Calculated properties

Li7TaO6 (R3) by PET-OMat-S+D3(BJ) (machine-learned potential) => volume 9.0 Å³/atom
Ga4Al4TeSe7 (P3m1, no. 156) by DD-r2SCANH => theoretical band gap 1.69 eV